{"compound": "reduced-density amorphous InGaZnO4 (ρ = 5.53 g cm⁻³)", "system": "Zn atom (bonded to 4 O; 3.43 Å from the defect) at an O vacancy holding two H (charge 0; as two H on metals; the missing O was bonded to 1 In and 2 Ga; nearest metals Ga at 1.6 Å, In at 2.2 Å, Ga at 2.5 Å, Zn at 2.9 Å and Ga at 3.6 Å)", "method": "LAK on r²SCAN geometries", "remark": "such values missed their lab check; a learned potential made the glass", "⁶⁷Zn quadrupole coupling constant (C_Q) [MHz]": 14.6}
{"compound": "an isolated pair of neutral C and Y atoms", "system": "lowest electronic state found, relative to the separate atoms", "method": "scalar-relativistic r²SCAN", "remark": "not checked against measurements", "interaction energy ΔE_int at 1.5 Å [eV]": -0.848, "interaction energy ΔE_int at 1.6 Å [eV]": -2.323}
{"compound": "elementary step CH2NH* → CH2N* + H* on the Ni-terminated (100) surface of δ-Ni2Si (axes b < a < c)", "method": "harmonic transition-state theory on RPBE//rev-vdW-DF2", "log10 k_fwd (s⁻¹) at 200 °C": 0.0, "log10 k_fwd (s⁻¹) at 300 °C": 2.3, "log10 k_fwd (s⁻¹) at 400 °C": 3.9, "base-10 logarithm of the per-site reverse rate constant in s⁻¹ at 300 °C and unit coverages": 1.9, "log10 of the probability of reaction per surface impingement from the gas at 300 °C": -8.9}
{"compound": "hydroxylated monoclinic HfO2(-111) slab carrying 2.3 bridging and 2.3 terminal OH groups per square nanometer", "system": "band of the Zn-C stretch of CH2 bonded to C and Zn (one mode per cell) at the reacting site after the step O-H* + ZnEt2 → O-ZnEt* + C2H6, 1.3 nm² per periodic cell", "method": "r²SCAN+rVV10", "remark": "the product may have lower forms", "average interatomic distance in the bonds that stretch [Å]": 1.942, "Cartesian harmonic force constant k coupling the two atoms along their bond [eV/Å²]": 11.3, "contribution of the assigned motion to the band [%]": 52}